crystal & space group & method & width of the spectral range with hyperbolic behavior [eV] & chroma √(a*² + b*²) & perceptual lightness L* & redness (a*) & CIE b* & lowest principal plasma energy [eV] \\
\hline
C15 Laves phase BaPd₂ & Fd3̄m & r2SCAN meta-GGA & 0.00 & 5 & 77 & 0.00 & 5 & 2.00 \\
Pd₂B & Pnnm & r2SCAN meta-GGA & 0.00 & 4 & 70 & -2 & -3 & 4.15 \\